Calculated properties

r2SCAN-D4//ωB97X-D3(BJ) gives the gas-phase dissociative ionization e⁻ + MgH(NEtMe) → MgH⁺ + NEtMe + 2 e⁻ (remark: not checked against measurements) a thermodynamic threshold (T = 0 K) of 9.80 eV. RPBE//rev-vdW-DF2 predicts that the SiH3 adlayer on the Si-terminated ZrSi2(021) surface (c < a < b) (simulation cell of 0.92 nm² in the surface plane) (remark: not checked against measurements; at best metastable in rev-vdW-DF2) has a ΔE_f per adsorbate at 8.7 nm^-2 vs. SiH4(g) and H2(g), mean of 0.34 eV and a ΔE_f per adsorbate at 9.8 nm^-2 vs. SiH4(g) and H2(g), mean of 0.55 eV. RPBE predicts that O interstitial at the (112)[1-10] symmetric tilt GB in C11b WSi2 (one segregated atom for every 0.82 nm² of boundary) (remark: not checked against measurements) has a lowest segregation energy relative to an interstitial site in bulk WSi2 (negative = favored) of -1.87 eV. DFT (r2SCAN) gives an O atom (bonded to 3 In and 1 Ga; 3.30 Å from the defect) at an O vacancy (charge +2; the missing O was bonded to 2 In and 2 Zn; nearest metals In at 2.2 Å, In at 2.3 Å, Zn at 2.4 Å, Zn at 2.8 Å and Zn at 3.0 Å) in non-crystalline In–Ga–Zn oxide with [In]:[Ga]:[Zn] = 3:1:1 (remark: such values missed their lab check; a learned potential made the glass; the sign means little, as η is near 1) a ¹⁷O quadrupole coupling C_Q (eQV_zz/h) of -1.51 MHz and a η_Q of 0.92. ωB97M-V//r2SCAN+rVV10 predicts that the reaction O-Mo(NtBu)2(NMe2)* + H → O-Mo(NtBu)2* + HNMe2 (ligand's removal by a hydrogen atom; following O-H* + Mo(NtBu)2(NMe2)2 → O-Mo(NtBu)2(NMe2)* + HNMe2; the grafted Mo is bonded to one O of the surface) on α-cristobalite SiO2(101) with 4.9 single silanols per nm² (1.63 nm² cell) (remark: not checked against measurements) has a ΔE_TS with reactants at infinite separation as reference of -0.59 eV, a ΔE‡_rev (adsorbed products) of 1.88 eV and an effective energy barrier including the desorption step (largest climb from any state to any later state) of 1.51 eV. HSE06 on r2SCAN+rVV10 geometries gives polar orthorhombic (Pca21) HfO2 (clamped to the polar phase's (011) plane at -3% biaxial strain, in its own lowest orientation) (remark: not checked against measurements) an energy relative to the polar orthorhombic Pca2_1 film of 0.0 meV per formula unit. r2SCAN+rVV10 predicts that Er-doped layered hexagonal AlN (33.3% of cation sites, layers held flat) (fully relaxed, single Al32Er16N48 SQS) (remark: not checked against measurements) has an energy difference from the wurtzite phase, E − E_wurtzite of 202.1 meV per formula unit. DFT (r2SCAN) predicts that the W_i defect in α-alumina [R-3c] (charge 0, atom: O with 4 Al at 1.85 to 2.21 Å and 1 W at 2.20 Å, 2.2 Å from the defect) has a ground-state partial charge on oxygen from Bader analysis of -1.64 e and a defect-induced change in the Bader charge on oxygen of 0.03 e.